BiRuO3 (R3c, rhombohedral), biaxial ε_∥ = +2%, (0001) plane
functional: PBEsol
mean atomic volume: 12.0 Å³/atom

Ti5RuAlC3 (R3m, rhombohedral), +1% [0001] uniaxial strain
functional: MACE-MPA-0 (machine-learned potential)
mean atomic volume: 12.8 Å³/atom